We ran r2SCAN+rVV10 on Hf$_{0.5}$Zr$_{0.5}$O$_{2}$:Sr (Pca2₁, 3.12% cation-site substitution, 1.56% of O sites vacant for charge balance) ((001) layer under equibiaxial strain of -1%, one Zr$_{16}$Hf$_{15}$SrO$_{63}$ special quasi-random cell, domain-wall-free switching through Pbcm with oxygen displaced across the cation layers) (remark: not checked against measurements) and found that its switching barrier is 143.4 meV per formula unit, its energy of the reversed state relative to the start, with the dopants left in place is 0.7 meV per formula unit and its spontaneous polarization (half the charge switched along c) is 64.3 μC/cm².
We ran PBE0-D3(BJ)/SMD//B3LYP-D4 on the aqueous cleavage of the Si-N bond of Si(NH2)(OH)2-N(SiH3)2 (a cluster model of silicon nitride) by water (helped by NH3) (3 further explicit waters, etchant at 1 mol/L, associative path) (remark: this method missed its lab check; the change with temperature is unreliable; ωB97M-V's Si-N barriers are far below those from measured etch rates) and found that its log10 of the Eyring rate per bond in s⁻¹ (80 °C, 1 mol/L of etchant) is 2.5.
We ran PBEsol on a (101) superlattice of rutile TiO2 and GeO2 (3 and 1 cation planes in turn, stress-free, space group P21/c, the ideal rutile cell's axes) (remark: not checked against measurements) and found that its lattice constant a is 4.550 Å, its lattice constant b is 4.544 Å, its lattice constant c is 2.940 Å, its volume per formula unit is 30.39 Å³ and its largest deviation of a cell angle from 90° is 0.1 degrees.
We ran optB88-vdW//rev-vdW-DF2 on breakdown of CH$_{3}$OH* into CH$_{3}$* and OH* on an Ru(0001) surface carrying a preadsorbed Cl layer of 5.9 atoms per nm² (surface cell area 1.02 nm²) (remark: the same calculation in rev-vdW-DF2 missed its lab check on clean surfaces' barriers) and found that its activation barrier from the adsorbed reactant is 2.01 eV, its reverse activation barrier from the separately adsorbed products is 2.06 eV, its energy of the transition state relative to the gas-phase reactant is 1.00 eV and its energy of the transition state less that on the clean surface, both relative to the gas is 0.12 eV.
We ran r2SCAN on HSE06 geometries on Cd incorporated on the Ga sublattice in monoclinic Ga$_{2}$O$_{3}$ (charge 0, spin 1/2, on the Ga site with 6 O at a mean 2.00 Å, about C1 symmetry, nucleus: Cd with 6 O at 2.11 to 2.26 Å, part of the defect, 2.17 Å from the atom with the most spin) (remark: the isotropic part lacks core polarization) and found that its isotropic ¹¹¹Cd hyperfine coupling a is 330 MHz and its axial ¹¹¹Cd hyperfine coupling b (A∥ = a + 2b) is -55.3 MHz.
When Ba-doped monoclinic Hf$_{0.25}$Zr$_{0.75}$O$_{2}$ (P21/c) with Ba on 3.12% of cation sites and charge-compensating vacancies on 1.56% of O sites (0 GPa, Zr$_{24}$Hf$_{7}$BaO$_{63}$ quasirandom supercell, single configuration) is calculated with r2SCAN+rVV10 (remark: not checked against measurements), the mean optical permittivity is 4.81.
When the reaction As-Se + H2 → As-H + H-Se of one molecule with one As-Se bond in amorphous phase of As$_{2}$Se$_{3}$ (molecule alongside, prior to cleavage of one 2.44 Å bond chosen for its low-lying saddle point, between the attacked As (bonded to 3 Se) and the leaving Se (bonded to 2 As, angle at Se 84°)) is calculated with r2SCAN+rVV10 (remark: a learned potential made the glass), the distance from the attacked As to the leaving Se is 2.44 Å, the distance from the attacked As to the molecule's attacking H is 3.70 Å, the distance from the molecule's attacking H to the transferred H is 0.75 Å and the distance from the leaving Se to the transferred H is 3.11 Å.
When an O atom (bonded to 2 In and 1 Ga; to 2 In and 2 Ga without the defect; 3.09 Å from the defect) at interstitial H (charge -1; as a hydroxyl; nearest metals Ga at 2.3 Å, Ga at 2.3 Å, Ga at 2.7 Å, In at 2.8 Å and In at 2.9 Å) in a-InGaZnO (In:Ga:Zn = 2:3:1) is calculated with HSE06 on r2SCAN geometries (remark: such values missed their lab check; a learned potential made the glass; metals trap two of the electrons, and in HSE06 such forms are almost never as stable as charge +1), the quadrupole coupling C_Q of ¹⁷O is 4.84 MHz.
When Al(N(CH$_{3}$)$_{2}$)2(EtCp)(ads) → Al(N(CH$_{3}$)$_{2}$)2(ads) + EtCp(ads) on RuAl(110) with mixed Al/Ru termination is calculated with harmonic transition-state theory on rev-vdW-DF2 (remark: this method missed its lab check on barriers), the log10 of the backward rate constant in s⁻¹ (300 °C, per site at unit coverages) is 6.2 and the log10 of the reaction probability per collision from the gas (300 °C) is 0.0.
We ran LAK with a full core hole on r2SCAN geometries on an O atom (neighbours Zn at 1.86 Å (which has 3 O), Ga at 1.90 Å (4 O), Ga at 1.90 Å (4 O); 3.92 Å from the defect) at an O vacancy (charge +2; the missing O was bonded to 2 Ga and 1 Zn; nearest metals Ga at 2.0 Å, Ga at 2.3 Å, Zn at 2.5 Å, Ga at 3.1 Å and Ga at 3.4 Å) in amorphous Ga-Zn-O with Ga:Zn = 2:1 (broadening = 1 eV, energy calibrated to expt. ZnO peak) (remark: such values missed their lab check; a learned potential made the glass; includes a lasting rearrangement of the glass) and found that its onset of the O K-edge absorption (where the cross-section reaches 0.25 Mb) is 532.37 eV, its centroid of the O K-edge absorption (over 528 to 548 eV) is 538.44 eV and its peak energy of the O K-edge absorption (the only peak) is 533.8 eV.
When the reaction HfH(NH2)CpCl2* → HfHCpCl2* + NH2* on Hf/N-terminated HfN(100) is calculated with RPBE//rev-vdW-DF2 (remark: this method puts whole depositions too far uphill), the reaction energy (each species adsorbed separately) is 0.42 eV.
We ran r2SCAN+rVV10 on a RuAl(110)/FE-Hf$_{0.5}$Zr$_{0.5}$O$_{2}$(001) (Pca2_1)/RuAl(110) junction at zero bias (short circuit) (8 cation planes thick, ordered alloy, CsCl-type RuAl strained to fit the film, abrupt single-domain model, polarization counted from cubic fluorite, with 1 O added for each outermost cation at its top interface, polarized away from the top interface, at the interface that the polarization points away from) (remark: not checked against measurements; an electrode reconstructed) and found that its distance from the film's outermost cations to the electrode's first plane is 2.88 Å, its buckling of the electrode's first plane is 0.76 Å, its Bader charge of the nearer half of the electrode is 13.76 e/nm², its mean Bader charge of the film's outermost O is -1.39 e and its greatest height of the film's O beyond its outermost cations is 1.85 Å.
When C on P's site next to P on In's site in zinc-blende InP (F-43m) (in its lowest form at each charge) is calculated with r²SCAN, the lowest principal value of the elastic dipole (positive if it expands the crystal) (charge 0) is -17.1 eV, the middle principal value of the elastic dipole (positive if it expands the crystal) (charge 0) is -14.1 eV and the highest principal value of the elastic dipole (positive if it expands the crystal) (charge 0) is -14.1 eV.
When gaseous LaCp2H (name: bis(cyclopentadienyl)hydridolanthanum) is calculated with ωB97M-V//ωB97X-D3(BJ), the La 5d share of the extra electron's orbital in the relaxed anion is 40 %, the La 6s share of the extra electron's orbital in the relaxed anion is 28 %, the C 2p share of the extra electron's orbital in the relaxed anion is 8 %, the share of the extra electron's orbital in the relaxed anion that lies outside the free atoms' occupied shells is 23 % and the root-mean-square radius of the extra electron's orbital in the relaxed anion is 3.0 Å.
When H interstitial in amorphous In-Hf-O (In:Hf = 5:1) (averaged across samples, E$_{F}$ at the CBM, relative to half the H$_{2}$ energy) is calculated with HSE06 (remark: a learned potential made the glass; the activation energy is too high, to judge by measurements on In-Ga-Zn oxides), the lowest formation energy plus long-range migration barrier (charge +1) is 0.26 eV.
When Ir on Mg's site in Mg3CdTe4 (P-43m) (an ordered alloy) is calculated with HSE06, the distance from the Ir atom to its nearest neighbour, Te (charge +2) is 2.53 Å, the displacement of the Ir atom from the lattice site (charge +2) is 0.10 Å, the distance from the Ir atom to its nearest neighbour, Te (charge +1) is 2.59 Å and the displacement of the Ir atom from the lattice site (charge +1) is 0.02 Å.